The (211) surface of ZrOs (Pm-3m) was studied in r²SCAN, where its surface energy per unit area equals 2.72 J m-2.
Within r²SCAN, Hf₂TaO₂N (010) (Amm2, #38) is found to have a surface energy per unit area of 2.20 J m-2.
Within r²SCAN, HoGa₂ (001) (Imma, #74) is found to have a surface energy per unit area of 1.19 J m-2.
The (130) surface of Ba16HgPt7O24 (Cmmm) was studied in r²SCAN, where its surface energy per unit area equals 0.73 J m-2.